Simulation summary

Calculations on the ligand transfer F* + SiCl2(CH3)2 → Cl* + SiFCl(CH3)2, which hands Cl to a top Al atom (originally bonded to 2 O and 2 F) on amorphous Al2O3 with 7.2 F per nm² (1.11 nm² cell) with r²SCAN+rVV10 (remark: one patch of a glass that a learned potential made; the surface is metastable, as it has a lower form) yield an interatomic Cl-Al distance in the activated complex (bond made by the reaction) of 2.34 Å, an interatomic Si-F distance in the activated complex (bond made by the reaction) of 2.12 Å, an interatomic Si-Cl distance in the activated complex (bond cleaved by the reaction) of 2.24 Å, an interatomic F-Al distance in the activated complex (bond cleaved by the reaction) of 1.76 Å and a minimum possible magnitude of the TS imaginary frequency of 87 cm⁻¹.